Simulation summary

bare amorphous InGaZnO4, surface Zn atom (bonded to 3 O, and to N of the adsorbate; 1.7 Å below the adsorbate-free surface's top heavy atom) beside intact adsorbed aniline, coverage 0.86 per nm² | r2SCAN ΔSCF on r2SCAN+rVV10 geometries (remark: its lab check passed, but had no case like this; one small patch, and a learned potential made the glass; its calibration, in a metal, may not carry over) | binding energy E_b of the zinc 2p3/2 level with respect to the vacuum level of the surface without adsorbates (calibrated to one measured line): 1027.43 eV
hydroxylated wurtzite ZnO(0001) with a bridging OH density of 5.6 × 10¹⁴ cm⁻², surface Zn atom (bonded to 3 O, and to O of the adsorbate; 1.3 Å below the adsorbate-free surface's top heavy atom) beside reacted acetic acid (split into C2H3O2 (on Zn) and H (on O)), surface coverage 0.92 nm⁻² | PBEsol ΔSCF on r2SCAN+rVV10 geometries (remark: the slab has an unscreened polarization field; the slab's own field lowers the top's lines by roughly 0.2 eV against the substrate's; its calibration, in a metal, may not carry over; other products may be lower) | binding energy E_b of the zinc 2p3/2 level with respect to the vacuum level of the surface without adsorbates (calibrated to one measured line): 1024.18 eV